Calculated properties

Ta2NbB4 in Immm by SevenNet-l3i5 (machine-learned potential) (remark: without LO-TO splitting) => highest phonon wavenumber at q = 0 (without LO–TO splitting) 741 1/cm
InAl3N3As in R3m, +1.5% biaxial strain in the (0001) plane by HSE => volume 14.6 Å3/atom
rhombohedral Y2In2GaN5 in R-3m, -1.5% biaxial strain in the (10-10) plane by vdW-DF3-opt2 => calculated band gap Eg 1.33 eV
orthorhombic CsCuS in Cmcm by r²SCAN => a 5.347 Å, b 14.92 Å, c lattice constant 5.080 Å, ρ 3.744 g cm⁻³, mean distance to the closest neighbouring atom 2.607 Å, min. S–1NN distance 2.145 Å
Sr3Ti2SnO9 in P-3m1, -3.6% uniaxial strain along [11-20], other dimensions held by r²SCAN+rVV10 => total energy per atom referenced to zero strain 17.99 meV atom⁻¹, uniaxial stress (+ tensile, − compressive) -13.49 GPa
rhombohedral Mo2Ru4RhAl in R-3m by GGA-PBEsol => calculated band gap Eg 0.00 eV
triclinic ZnPbSn2P3Sb in P1, -1% biaxial strain in the (100) plane by PET-OMAD-S (machine-learned potential) => lowest ω_opt(Γ) (< 0 if imaginary) 50.40 1/cm
tetragonal MgLa2Y in P4mm, -1.6% biaxial strain in the (001) plane by SOGGA (remark: without LO-TO splitting) => highest phonon wavenumber at q = 0 (without LO–TO splitting) 211 1/cm
rhombohedral In5N4 in R-3m by r²SCAN => DOS near EF (about ±0.2 eV) 0.073 states/eV per atom
tetragonal TiSnO4 in I41md by GGA-PBEsol => lowest ω_opt(Γ) (< 0 if imaginary) 72.44 1/cm, mean electronic dielectric constant ε∞ 5.987, zero-frequency electronic refractive index (directional average) 2.447, birefringence n∥ − n⊥ relative to the optic axis 0.175
PtSnSeS2 in C2/m, -2.25% biaxial strain in the (010) plane by r²SCAN+rVV10 => longest S–X distance (X = first-shell neighbor) 2.430 Å, out-of-plane strain normal to (010) 0.614 %
La2ZnAl3 in R-3m by PET-MAD-S 1.6 (machine-learned potential) => ΔEf -0.50 eV per atom
In2Al2AsSb3 in P-4m2 by GAM => lowest ω_opt(Γ) (< 0 if imaginary) 47.02 1/cm
hexagonal ordered Hf0.5Zr0.25Ti0.25N in P-6m2 by GGA-PBEsol (remark: without LO-TO splitting) => highest phonon wavenumber at q = 0 (without LO–TO splitting) 670 1/cm
rhombohedral ordered In0.8Al0.2N in R3m by GGA-PBEsol => B0 145 GPa
cubic MgAgPdZn in F-43m by r²SCAN => volume 15.6 Å3/atom
tetragonal TiPt6Pd in P4/mmm, at 10 GPa by r²SCAN => DOS near EF (about ±0.2 eV) 0.825 states/eV per atom
cubic HfGa7 in Fm-3m by OFR2 => ΔEf -0.08 eV per atom
CaMgPO4F in C2/c by HSE => calculated band gap Eg 7.69 eV
Ga3NPAs in P3m1 by GGA-PBEsol (remark: doubtful) => ρab (phonon-limited, 300 K) 72.74 μΩ-cm, c-axis resistivity due to electron-phonon scattering at room temperature 148.8 μΩ-cm, λe-ph 0.201, 300 K electron mean free path 11.63 nm
orthorhombic Y2Ag4Ga3Si in Amm2 by MACE-MPA-0 (machine-learned potential) => GH 30.92 GPa, modulus of elasticity (Hill average) 81.60 GPa, maximum zone-centre phonon frequency ω_max of the modelled cell 319.3 1/cm, enthalpy of mixing ΔH_mix from the I4/mmm end members YAg2Si2 and YAg2Ga2 -3.769 meV atom⁻¹, polycrystalline Poisson's ratio ν (Hill average) 0.320, polycrystalline longitudinal elastic wave velocity vl 4.046 km/s
orthorhombic Ba2F5 in Ibam by AM05 => DOS near EF (about ±0.4 eV) 1.067 states/eV per atom
cubic TiAuAl in F-43m by DFT-LDA => polycrystalline Poisson's ratio ν (Hill average) 0.308, polycrystalline longitudinal elastic wave velocity vl 5.145 km/s, aggregate shear-wave velocity VS 2.711 km/s, Debye characteristic temperature from elastic data 344.7 K
tetragonal Pd5Pb7 in I4mm by SevenNet-l3i5 (machine-learned potential) => lowest ω_opt(Γ) (< 0 if imaginary) 28.06 1/cm